{"formula": "As_Ga near the interface of pseudomorphic In0.5Ga0.5As on InP(001)", "case": "in In0.5Ga0.5As, 8.1 Å from interface 1, bonded to 4 As atoms", "xc": "HISS", "remark": "one site in one model; shallow levels aren't counted", "stable charge with the Fermi level at the VBM of In0.5Ga0.5As [e]": 2, "stable charge with the Fermi level at the CBM of In0.5Ga0.5As [e]": 0.00}
{"formula": "aminated m-HfO2(001) with 3.8 bridging NH2/nm² and 3.8 bridging OH/nm²", "case": "O atom (bonded to C, and to Hf of the surface; accepting an H bond from N) of intact adsorbed CO2, at a coverage of 0.95/nm²", "xc": "HSE06 ΔSCF on r²SCAN+rVV10 geometries", "remark": "its lab check passed, but had no case like this; the surface is metastable, as it has a lower form; at best metastable, as a reacted form is lower", "core-level O 1s binding energy (from the vacuum level of the adsorbate-free surface, calibrated to one measured line) [eV]": 535.85, "core-level O 1s binding-energy shift (relative to the substrate's own line) [eV]": 1.15}
{"formula": "low-cristobalite SiO2(101) carrying 4.9 single (Q³) SiOH groups per 100 Å²", "case": "reaction O-Si(OEt)3* + O → O-Si(OEt)2(OCHMe)* + OH (hydrogen abstraction by a radical; following O-H* + Si(OEt)4 → O-Si(OEt)3* + EtOH; the grafted Si is bonded to one O of the surface), 1.63 nm² supercell", "xc": "rev-vdW-DF2//r²SCAN+rVV10", "remark": "not checked against measurements; no saddle was found", "overall barrier (largest rise from any state to a later one, desorption included) [eV]": 0.22}
{"formula": "hydroxylated β-Ga2O3(010) (5.8 terminal OH nm⁻², 5.8 bridging OH nm⁻²)", "case": "reaction O-H* + SiCl4 → O-SiCl3* + HCl (first ligand exchange), 1.37 nm² supercell", "xc": "HSE06-D3(BJ)//r²SCAN+rVV10", "calculated gap of the thin slab with its surface states (before the step) [eV]": 4.62, "highest occupied level of the slab (before the step, relative to vacuum) [eV]": -7.79, "lowest unoccupied level of the slab (before the step, relative to vacuum) [eV]": -3.17, "calculated gap of the thin slab with its surface states (after the step, with any gaseous product gone) [eV]": 4.65, "highest occupied level of the slab (after the step, with any gaseous product gone, relative to vacuum) [eV]": -8.34, "lowest unoccupied level of the slab (after the step, with any gaseous product gone, relative to vacuum) [eV]": -3.69}
{"formula": "Si DB backed by three Si atoms near the Si(001)/HfSiO4 interface", "case": "0.5 Å into the Si from interface 2, the lower (001) face of Si against HfSiO4, total charge 0, reaction: Si• + HF → Si-F + H", "xc": "r²SCAN", "remark": "one path at one site in one model; not checked against measurements", "reaction energy from separated reactants to separated products [eV]": 0.22}
{"formula": "dimerized Ge(100)-(2×1) with one terminal Ge-H bond per dimer atom", "case": "etch step (*Ge)2GeF2 + HF(g) + HF(g) → (*Ge)GeF3 + *GeH + HF(g) (HF breaking the Ge-Ge back bond, with a second HF as the proton's relay; once the site has reacted with 1 HF), 1.28 nm² surface cell", "xc": "HSE06-D3(BJ)//r²SCAN+rVV10", "remark": "r2SCAN+rVV10 missed its lab check on barriers; a lower path may exist", "activation barrier (from the adsorbed state) [eV]": 2.36, "transition-state energy (relative to the separated reactants) [eV]": 1.55, "reverse barrier (from the adsorbed products) [eV]": 1.71}
{"formula": "GaAs(110) with 1 ML of OH on Ga and 1 ML of H on As (1 ML = one per top-layer atom of that element)", "case": "W atom (in F5W; bonded to 5 F, and to O of the surface) of the adsorbed product of the step O-H* + WF6 → O-WF5* + HF, at a coverage of 0.74/nm²", "xc": "r²SCAN ΔSCF on r²SCAN+rVV10 geometries", "remark": "not checked against measurements; the surface is metastable, as it has a lower form; the product may have lower forms; less sure, as electrons probably drifted into a level that the hole pulls down; less sure for a transition metal in a compound", "core-level W 4f7/2 binding-energy shift (relative to W bonded to 6 F in gaseous WF6) [eV]": -4.76, "final-state (screening) part of the W 4f7/2 shift (relative to W bonded to 6 F in gaseous WF6) [eV]": -3.02}
{"formula": "the transition state for diffusion of Cl into the Si/Ti-terminated C54-TiSi2(131) surface", "case": "axes a < b < c, 1.4 Cl atoms/nm², between its most stable site on the surface and that 2.15 to 4.3 Å deep", "xc": "rev-vdW-DF2", "remark": "rough, as the saddle is mainly a motion of other atoms; the saddle leads to a state with a displaced host atom", "vibrational frequency of Cl in the fixed host (lower of two modes across the path) [cm⁻¹]": 190, "vibrational frequency of Cl in the fixed host (higher of two modes across the path) [cm⁻¹]": 366}